Calculated properties

SrSnGeSe4 (Ama2, orthorhombic) by r²SCAN+rVV10 => D<sub>calc</sub> 5.07 g/cc, energy above the convex hull of competing phases 16 meV/atom, crystal binding energy relative to isolated atoms 3.85 eV per atom
KTeSe (P4<sub>1</sub>2<sub>1</sub>2) by r²SCAN+rVV10 => D<sub>calc</sub> 3.53 g/cc, crystal binding energy relative to isolated atoms 2.73 eV per atom
K<sub>2</sub>NaCl<sub>3</sub> (P-3m1) by r²SCAN+rVV10 => D<sub>calc</sub> 2.11 g/cc, energy above the convex hull of competing phases 16 meV/atom, crystal binding energy relative to isolated atoms 3.38 eV per atom
Ni<sub>2</sub>Ga<sub>2</sub>Ge (P-3m1) by r²SCAN => D<sub>calc</sub> 7.99 g/cc, energy above the convex hull of competing phases 51 meV/atom, crystal binding energy relative to isolated atoms 4.08 eV per atom, DOS at E<sub>F</sub> 0.27 per eV per atom
Mg2B24C (P-4n2) by r²SCAN => D<sub>calc</sub> 2.62 g/cc, energy above the convex hull of competing phases -29 meV/atom, crystal binding energy relative to isolated atoms 6.07 eV per atom
K3PdC2F (P4/mmm) by r²SCAN+rVV10 => D<sub>calc</sub> 2.78 g/cc, energy above the convex hull of competing phases 57 meV/atom, crystal binding energy relative to isolated atoms 4.17 eV per atom
LiBH<sub>4</sub> (lithium borohydride) (P2<sub>1</sub>3) by r²SCAN => D<sub>calc</sub> 0.75 g/cc, energy above the convex hull of competing phases 14 meV/atom, crystal binding energy relative to isolated atoms 3.21 eV per atom [experiment: LiBH4 (Pnma): density = 0.686 g/cm³]
RbCaI<sub>3</sub> (Pnma) by r²SCAN => D<sub>calc</sub> 3.84 g/cc, energy above the convex hull of competing phases 10 meV/atom, crystal binding energy relative to isolated atoms 3.14 eV per atom